Computed values

When the band of the bend of SiH bonded to three Si (24 modes per cell) on Si(110), with one H on each top Si atom (1.3 nm² cell) is calculated with DFT-PBEsol, the harmonic wavenumber (intensity-weighted mean) is 589 cm-1. When the band of the O-H stretch of OH bonded to Si (2 modes per cell) at the reacting site before the step O-H* + Hf(MeCp)2Me(OMe) → O-Hf(MeCp)2(OMe)* + CH4 on hydroxylated (101) face of α-cristobalite SiO₂ with 4.9 OH nm⁻² present as single silanols (computational cell 1.6 nm² in area) is calculated with DFT-PBEsol (remark: such values missed their lab check in r2SCAN+rVV10), the harmonic wavenumber (intensity-weighted mean) is 3588 cm-1. We ran DFT-PBEsol on the band of the Si-N stretch of NH2 bonded to Hf and Si (mixed with the motion of the slab's own bonds; 4 modes per cell) at the reacting site after the step N-HfCl3* + NH3 → N-HfCl2(NH2)* + HCl (earlier: HfCl4 binds at N-H and loses Cl as HCl) on (0001)-oriented β-Si₃N₄ with 6.0 NH₂ and 6.0 NH surface species per nm² (computational cell 1.5 nm² in area) (remark: such values missed their lab check in r2SCAN+rVV10; the product may have lower forms; less sure, as it couples to atoms that were held) and found that its harmonic wavenumber (intensity-weighted mean) is 780 cm-1.